Crystal, Symmetry, Case, Functional, Computed bandgap [eV]
AlBPSb, P3m1, -1% isotropic strain within the (0001) plane, PBEsol, 0.52